Simulation summary

DFT (LDA) run on CuI2 in No. 123 (remark: doubtful) finished: DOS near E_F (about ±0.2 eV) = 0.600 states/eV per atom
rev-vdW-DF2 run on ReSSe in P-6m2 finished: DOS near E_F (about ±0.2 eV) = 0.934 states/eV per atom, Voigt–Reuss–Hill shear modulus = 20.03 GPa, E_VRH = 51.84 GPa, elastic stiffness coefficient c11 = 74.43 GPa, elastic stiffness coefficient c12 = 31.31 GPa, elastic stiffness coefficient c13 = 26.05 GPa
LAK run on Ni2CuSn in No. 40, +1% (001) biaxial strain finished: DOS near E_F (about ±0.2 eV) = 0.560 states/eV per atom
RPBE run on AuZr2 in I4/mmm, on the lattice of CuZr2 (remark: doubtful) finished: DOS near E_F (about ±0.2 eV) = 0.485 states/eV per atom
TPSS run on MoCrSi2 in No. 4 finished: DOS near E_F (about ±0.2 eV) = 0.877 states/eV per atom
DFT-PBEsol run on CoNiGeSi in No. 6, uniaxially strained by +2% along [001], zero transverse strain finished: DOS near E_F (about ±0.2 eV) = 0.377 states/eV per atom, energy relative to the unstrained structure = 4.035 meV/atom, stress along the uniaxial loading direction (positive for tension) = 5.149 GPa
DFT-r2SCAN run on TiNbGe2Si2 in F222 finished: DOS near E_F (about ±0.2 eV) = 0.270 states/eV per atom
DFT-PBEsol run on TaTe2, 2D form finished: DOS near E_F (about ±0.2 eV) = 0.680 states/eV per atom, average in-plane Young's modulus Y_2D = 61.22 N/m
rSCAN run on CuInO2 in No. 99 finished: DOS near E_F (about ±0.2 eV) = 0.285 states/eV per atom, avg. Fermi velocity v_F = 5.694 10⁵ m/s
DFT-PBEsol run on WRu2 in No. 227 finished: DOS near E_F (about ±0.2 eV) = 1.306 states/eV per atom
r2SCAN+rVV10 run on SnSSe in No. 186, in the MoSSe lattice (remark: doubtful) finished: DOS near E_F (about ±0.2 eV) = 0.485 states/eV per atom
rVV10 run on Pt2Si3C3Sn2 in No. 156, -1.2% (11-20) biaxial strain finished: DOS near E_F (about ±0.2 eV) = 0.262 states/eV per atom, energy relative to the unstrained structure = 3.605 meV/atom, mean biaxial stress (tension positive) = -3.406 GPa